* 2H-WSe2 (P63/mmc), Cl on Se's site next to O on Se's site, 2H polytype, at the measured lattice, charge +1, atom: W with 1 O at 2.06 Å, 1 Cl at 2.49 Å and 4 Se at 2.52 Å, 2.1 Å from the defect: PBEsol ΔSCF on r²SCAN geometries (remark: such values missed their lab check, which had only other elements) W 4f XPS chemical shift relative to the defect-free host 0.90 eV
* 2H-WS2 (P63/mmc), vacancy of W next to a vacancy of W, 2H polytype, at the measured lattice, charge 0, atom: W with 7 S at 2.39 to 2.83 Å, 2.8 Å from the defect: r²SCAN ΔSCF (remark: such values missed their lab check, which had only other elements) W 4f XPS chemical shift relative to the defect-free host 0.31 eV, W 4f BE shift due to initial-state effects, relative to the perfect lattice 0.36 eV, screening contribution to the W 4f binding-energy shift with respect to the pristine crystal -0.05 eV